Computed values

With r2SCAN+rVV10, we obtain for initially clean monoclinic HfO2(-111) with 1.5 HCl per nm² adsorbed (1.31 nm² cell) (remark: from a provisional projection) an ICOHP(H-O), mean for added H bonded to 1 O of -9.23 eV and a ⟨ICOBI⟩(H–O), added H, CN_O = 1 of 0.79.

With HISS, we obtain for a Ga dangling bond (backed by three N) with added H near the interface of Al2O3 on Al0.25Ga0.75N(0001) (0.8 Å into the Al0.25Ga0.75N from interface 1, the Ga face, (0001), of Al0.25Ga0.75N against Al2O3) (remark: one site in one model; shallow levels aren't counted; a lower structure may be missing; the passivant doesn't stay bonded at the defect; the defect moves or rebonds away from this site) a q(EF = E_VBM), Al0.25Ga0.75N of 2 e and a stable charge q at the Al0.25Ga0.75N conduction-band edge Fermi level position of 0.00 e.

With r2SCAN + Boltzmann transport with a constant mean free path, we obtain for Ir3Si (I4/mcm, tetragonal) (r2SCAN structure) (remark: not checked against measurements) an orbital contribution to the transverse MR ratio (3-axis avg., B·λ = 100 T·nm) of 1.9 %, an orbital contribution to the transverse MR ratio (3-axis avg., B·λ = 1000 T·nm) of 46 %, a relative resistivity change from orbital motion in a longitudinal magnetic field, averaged over three axes at Bℓ = 100 T nm of 0.74 % and a relative resistivity change from orbital motion in a longitudinal magnetic field, averaged over three axes at Bℓ = 1000 T nm of 17 %.

With r2SCAN-D4//ωB97X-D3(BJ), we obtain for the gas-phase dissociative electron attachment e⁻ + V(O)Me2 → VMe2 + O⁻ (remark: not checked against measurements) a thermochemical onset at 0 K of 5.38 eV.

Calculations on the aqueous cleavage of the B-O bond of [B(OH)2F-OSiH3]⁻ (a cluster model of borosilicate glass) by OH⁻ (3 further explicit waters, etchant at 1 mol/L, dissociative path) with DLPNO-CCSD(T)/CBS//B3LYP-D4 plus ωB97M-V/SMD solvation (remark: this method missed its lab check; continuum solvation is poor at so high a charge) yield a free energy of the pre-reaction complex with respect to the isolated reactants at 25 °C of 33.0 kJ/mol, a Gibbs energy of the first transition state relative to the separated reactants (B-O breaks, 25 °C) of 79.3 kJ/mol, a ΔG(separated reactants → intermediate) for bond cleavage without replacement at 25 °C of 38.4 kJ/mol, a free energy of the second transition state (B-O bond formation with 2 hydrogen transfers) with respect to the isolated reactants at 25 °C of 83.4 kJ/mol and a Gibbs free energy of the product complex relative to the separated reactants at 25 °C of 6.1 kJ/mol.

With binary-encounter-Bethe (BEB) theory on Hartree-Fock orbitals with an ωB97M-V threshold, we obtain for gaseous SH(NEtMe) (name: (ethylmethylamido)hydridosulfur) (remark: not checked against measurements) a peak electron-impact TICS of 14.1 Å² and an energy of the electron-impact ionisation cross-section maximum of 73 eV.

Calculations on an O atom (bonded to 1 In and 3 Ga; 3.70 Å from the defect) at an O vacancy (charge +2; the missing O was bonded to 3 In and 1 Zn; nearest metals In at 2.2 Å, In at 2.3 Å, In at 2.6 Å, Zn at 2.7 Å and Ga at 3.1 Å) in amorphous InGaZnO4 quenched at 3 K/ps with DFT-r2SCAN (remark: not checked against measurements; a learned potential made the glass; without the cell's charged background, about 0.2 eV higher per unit of positive charge; with the core hole its sign may differ) yield an initial-state ΔBE(O 1s) vs. the O mean in the defect-free film of -0.04 eV and an initial-state chemical shift of the O 1s XPS binding energy from the same atom's defect-free value of 0.21 eV.

With r2SCAN-D4//ωB97X-D3(BJ), we obtain for the electron-induced loss of a singly charged iodine cation from gas-phase TaCl4I leaving neutral TaCl4 and 2 free electrons (remark: not checked against measurements; includes a large, rough spin-orbit shift) a thermochemical onset at 0 K of 12.66 eV.